Simulation summary

Task: estimate the DFT-r2SCAN result for the 1s core orbital of carbon in Al4C4Hf (P-3m1, no. 164) (reference: graphite, in space group 194).
Answer: binding energy from the Fermi level 281.24 eV, binding energy shift -3.16 eV, initial state part of the shift -2.32 eV and screening part of the shift -0.84 eV